DFT results

## MgTaB4 (P6/mmm)
DFT-r2SCAN results
maximum phonon frequency ω_max at the Gamma point (no NAC): 878 cm^-1
lowest optic-mode frequency ω_opt,min: 191 cm^-1
RMS phonon frequency: 523 cm^-1

## ScHf2N3 (P-3m1)
DFT-r2SCAN results
maximum phonon frequency ω_max at the Gamma point (no NAC): 537 cm^-1
lowest optic-mode frequency ω_opt,min: 109 cm^-1
Sc vibrational wavenumber (in phase with its own images): 248 cm^-1

## CuMn2(PO4)2 (P-1)
r2SCAN+U results
maximum phonon frequency ω_max at the Gamma point (no NAC): 1088 cm^-1
relative contribution of the strongest band to the total infrared intensity: 23 %
integrated molar absorption coefficient of the strongest IR line: 1883 km/mol per formula unit
total IR intensity per unit volume: 52.79 km/mol per Å³
strongest IR peak wavenumber: 958 cm^-1

## BaAu4Ga4 (I4/m)
DFT-r2SCAN results
maximum phonon frequency ω_max at the Gamma point (no NAC): 218 cm^-1
lowest optic-mode frequency ω_opt,min: 29 cm^-1
Ba vibrational wavenumber (in phase with its own images): 66.2 cm^-1

## CaTi3O7 (Pnma)
DFT-r2SCAN results
maximum phonon frequency ω_max at the Gamma point (no NAC): 1033 cm^-1
wavenumber of the most intense Raman band in the 120–400 cm⁻¹ region: 390 cm^-1
absolute Raman efficiency of the dominant line in the 120–400 cm⁻¹ window: 88.7 10⁻⁹ per cm and steradian
area of the most intense Raman band in the 120–400 cm⁻¹ range as a percentage of the full-spectrum area: 8 %
total Raman dS/dΩ (non-LO modes, 120–400 cm⁻¹): 458.2 10⁻⁹ per cm and steradian

## Cu2MoO5 (C2/m)
r2SCAN+U results
maximum phonon frequency ω_max at the Gamma point (no NAC): 948 cm^-1
relative contribution of the strongest band to the total infrared intensity: 22 %
integrated molar absorption coefficient of the strongest IR line: 1209 km/mol per formula unit
total IR intensity per unit volume: 51.00 km/mol per Å³

## Lu4Hf3O12 (P-1)
DFT-r2SCAN results
maximum phonon frequency ω_max at the Gamma point (no NAC): 739 cm^-1
absolute Raman efficiency of the dominant line in the 120–400 cm⁻¹ window: 14.8 10⁻⁹ per cm and steradian
area of the most intense Raman band in the 120–400 cm⁻¹ range as a percentage of the full-spectrum area: 5 %
total Raman dS/dΩ (non-LO modes, 120–400 cm⁻¹): 117.9 10⁻⁹ per cm and steradian

## Al7BN8 (Cm)
DFT-r2SCAN results
maximum phonon frequency ω_max at the Gamma point (no NAC): 823 cm^-1
wavenumber of the most intense Raman band in the 700–1400 cm⁻¹ region: 713 cm^-1
absolute Raman efficiency of the dominant line in the 700–1400 cm⁻¹ window: 31.7 10⁻⁹ per cm and steradian
area of the most intense Raman band in the 700–1400 cm⁻¹ range as a percentage of the full-spectrum area: 12 %
total Raman dS/dΩ (non-LO modes, 700–1400 cm⁻¹): 108.5 10⁻⁹ per cm and steradian

## Al4CO4 (Cmc21)
r2SCAN+rVV10 results
maximum phonon frequency ω_max at the Gamma point (no NAC): 923 cm^-1
wavenumber of the most intense Raman band in the 120–400 cm⁻¹ region: 185 cm^-1
absolute Raman efficiency of the dominant line in the 120–400 cm⁻¹ window: 16.2 10⁻⁹ per cm and steradian
area of the most intense Raman band in the 120–400 cm⁻¹ range as a percentage of the full-spectrum area: 20 %
total Raman dS/dΩ (non-LO modes, 120–400 cm⁻¹): 35.5 10⁻⁹ per cm and steradian

## lithium calcium germanate (I-42m)
r2SCAN+rVV10 results
maximum phonon frequency ω_max at the Gamma point (no NAC): 725 cm^-1
strongest IR peak wavenumber: 510 cm^-1
relative contribution of the strongest band to the total infrared intensity: 28 %
integrated molar absorption coefficient of the strongest IR line: 1238 km/mol per formula unit
total IR intensity per unit volume: 50.85 km/mol per Å³

## Mg3Si4O10(O2) (Cc)
r2SCAN+rVV10 results
maximum phonon frequency ω_max at the Gamma point (no NAC): 1103 cm^-1
wavenumber of the most intense Raman band in the 700–1400 cm⁻¹ region: 735 cm^-1
absolute Raman efficiency of the dominant line in the 700–1400 cm⁻¹ window: 16.6 10⁻⁹ per cm and steradian
area of the most intense Raman band in the 700–1400 cm⁻¹ range as a percentage of the full-spectrum area: 19 %
total Raman dS/dΩ (non-LO modes, 700–1400 cm⁻¹): 25.6 10⁻⁹ per cm and steradian

## Sn(OH)Br (C2/m)
r2SCAN+rVV10 results
maximum phonon frequency ω_max at the Gamma point (no NAC): 3662 cm^-1
wavenumber of the most intense Raman band in the 120–400 cm⁻¹ region: 164 cm^-1
absolute Raman efficiency of the dominant line in the 120–400 cm⁻¹ window: 354.7 10⁻⁹ per cm and steradian
area of the most intense Raman band in the 120–400 cm⁻¹ range as a percentage of the full-spectrum area: 6 %
total Raman dS/dΩ (non-LO modes, 120–400 cm⁻¹): 530.5 10⁻⁹ per cm and steradian